Formula & Symmetry & Case & Method & Calculated electronic band gap [eV] \\
\hline
GaAl3As2PSb & Pm & - & HSE & 0.97 \\
tetragonal Ag1 Be1 Cu1 Ge1 S4 & #82 & - & CAM-B3LYP+SOC & 4.55 \\
monoclinic Cd7 S4 Se2 Te1 & #8 & - & r²SCAN & 0.80 \\
rhombohedral In1 O6 Sc1 Zn3 & #160 & under 8 GPa & r2SCAN+rVV10 & 1.92 \\
orthorhombic Ba4 Ga1 In5 Si2 & #44 & - & HSE & 0.00 \\
rhombohedral Br6 In2 K1 La1 & #146 & same cell size and shape as KYIn2Br6 & HSE & 3.94 \\
trigonal Ru1 Ta1 W4 & #164 & - & HSE & 0.00 \\
V2SbS & R3m & - & HSE12s+SOC & 0.00 \\